Within r2SCAN+SOC, a Sb_Te center (site 4 of 4) in Zr3HfSe4Te4 (No. 8) (6.25% Sb) is found to have an electronic density of states near the Fermi level (within about 0.4 eV) of 0.202 states/eV per atom.
Within PBEsol, a neutral V_Ge center (site 5 of 8) in MoW2TaGe8 (No. 6) (24-atom cell) is found to have an electronic density of states near the Fermi level (within about 0.4 eV) of 0.363 states/eV per atom.
An In_Sn center (4-fold site) in Sn3AlCu4La2 (No. 21) (1 in 9) was studied in OFR2, where its electronic density of states near the Fermi level (within about 0.4 eV) equals 0.406 states/eV per atom.
Within r2SCAN+rVV10, a Ni_Pd center (next to 2 Bi, 2 Mn and 8 Pd) in BiPd6Mn (No. 123) (1 in 24) is found to have an electronic density of states near the Fermi level (within about 0.4 eV) of 0.565 states/eV per atom, a near-EF spin polarization of -10.82 %, a cell spin magnetic moment of 20.63 μB and a largest on-site spin moment of 4.332 μB.
V3Nb5C3N5 (No. 156) was studied in LDA, where its electronic density of states near the Fermi level (within about 0.4 eV) equals 0.524 states/eV per atom.
Within HSE06, a Mo_W center in W2V2TaSi10 (No. 139) (12.5% Mo) is found to have an electronic density of states near the Fermi level (within about 0.4 eV) of 0.222 states/eV per atom.
Within HSE03+SOC, Sn2AlBa3O9 (No. 164) is found to have an electronic density of states near the Fermi level (within about 0.4 eV) of 0.555 states/eV per atom.
A neutral V_Au center in AuSrBa2 (No. 123) (32-atom cell) was studied in HSE12, where its electronic density of states near the Fermi level (within about 0.4 eV) equals 0.860 states/eV per atom.
Within r2SCAN+SOC, a neutral Sr-on-Ca antisite in SrCa2Ir (Cmcm) (24-atom cell) is found to have an electronic density of states near the Fermi level (within about 0.4 eV) of 0.522 states/eV per atom.
Within r²SCAN, Cu substituting for Pd (11-fold site) in Ca2Pd6Ga (C2/m) (1 in 24) is found to have an electronic density of states near the Fermi level (within about 0.4 eV) of 0.341 states/eV per atom.
An Ag_Ga center in GaCr2C MAX phase (1 in 8) was studied in r²SCAN, where its electronic density of states near the Fermi level (within about 0.4 eV) equals 0.781 states/eV per atom.
A neutral O_i center in Cu4W (No. 6) (30-atom cell) was studied in HSE06, where its electronic density of states near the Fermi level (within about 0.4 eV) equals 0.350 states/eV per atom.
Within LDA, a Ge_V center in L12 Co3V (1 in 8) is found to have an electronic density of states near the Fermi level (within about 0.4 eV) of 1.032 states/eV per atom.
Within r2SCAN+rVV10, Ni2Pd13 (No. 2) is found to have an electronic density of states near the Fermi level (within about 0.4 eV) of 1.131 states/eV per atom, a near-EF spin polarization of -38.07 % and a largest on-site spin moment of 1.247 μB.
Within PBEsol, La substituting for W in delta-WN (P-6m2) (25% La) is found to have an electronic density of states near the Fermi level (within about 0.4 eV) of 0.346 states/eV per atom.
A neutral V_Pt center in NiPtZr2Ge4 (No. 6) (32-atom cell) was studied in HSEsol (remark: doubtful: the cell, or its vacuum, may be too small for this result), where its electronic density of states near the Fermi level (within about 0.4 eV) equals 0.438 states/eV per atom.
ZnIrSr2 (No. 160) was studied in SG4, where its electronic density of states near the Fermi level (within about 0.4 eV) equals 0.583 states/eV per atom.
A neutral V_Pd center in PdNb2Zr2 (No. 139) (25-atom cell) was studied in rSCAN, where its electronic density of states near the Fermi level (within about 0.4 eV) equals 0.946 states/eV per atom.
A neutral Ta_Nb center in Nb2Ta5Ti (No. 139) (32-atom cell) was studied in vdW-DF2, where its electronic density of states near the Fermi level (within about 0.4 eV) equals 1.443 states/eV per atom.
A Hf_Pt center in L12 Pt3Cr (No. 221) (1 in 24) was studied in MS1, where its electronic density of states near the Fermi level (within about 0.4 eV) equals 0.871 states/eV per atom, its near-EF spin polarization equals 56.58 % and its largest on-site spin moment equals 3.078 μB.
Within GFN1-xTB (tight binding), a Sn_Se center (site 4 of 4) in NbSe2 (No. 187) (1 in 24) is found to have an electronic density of states near the Fermi level (within about 0.4 eV) of 1.157 states/eV per atom.
YMg4Sr3 (No. 123) was studied in LDA, where its electronic density of states near the Fermi level (within about 0.4 eV) equals 0.897 states/eV per atom.
An As_Si center in V3C2Si (No. 194) (1 in 8) was studied in LDA, where its electronic density of states near the Fermi level (within about 0.4 eV) equals 0.716 states/eV per atom.
ordered Zr0.5Ti0.5N (No. 99) was studied in HISS, where its electronic density of states near the Fermi level (within about 0.4 eV) equals 0.311 states/eV per atom.
Mn substituting for Ni in ZrNi2Si2 (I4/mmm) (1 in 10) was studied in mBEEF, where its electronic density of states near the Fermi level (within about 0.4 eV) equals 0.529 states/eV per atom.
Ba2ScZrO6 (Fm-3m) was studied in r²SCAN, where its electronic density of states near the Fermi level (within about 0.4 eV) equals 0.720 states/eV per atom.
WB (P21/m) was studied in PBEsol, where its electronic density of states near the Fermi level (within about 0.4 eV) equals 0.381 states/eV per atom.
Within PBEsol, a Ga_Ge center (6-fold site) in Cu4U3Ge4 (No. 12) (1 in 12) is found to have an electronic density of states near the Fermi level (within about 0.4 eV) of 1.613 states/eV per atom, a near-EF spin polarization of 73.54 %, a cell spin magnetic moment of 20.94 μB and a largest on-site spin moment of 1.976 μB.
A Br_Se center (4-fold site) in Mo6LaSe8 (No. 148) (1 in 16) was studied in HSE06, where its electronic density of states near the Fermi level (within about 0.4 eV) equals 0.218 states/eV per atom.
Ni3Ti5 (No. 229) was studied in HSE06 (remark: doubtful: the average over energy may be far from the value at the Fermi level itself, and can even change the other way), where its electronic density of states near the Fermi level (within about 0.4 eV) equals 1.090 states/eV per atom.
Within r2SCAN-L, Hf8CN7 (No. 10) is found to have an electronic density of states near the Fermi level (within about 0.4 eV) of 0.226 states/eV per atom.
Within r²SCAN, a neutral V_Rh center (next to 9 Rh and 3 W) in Rh5W (No. 189) (36-atom cell) is found to have an electronic density of states near the Fermi level (within about 0.4 eV) of 0.974 states/eV per atom.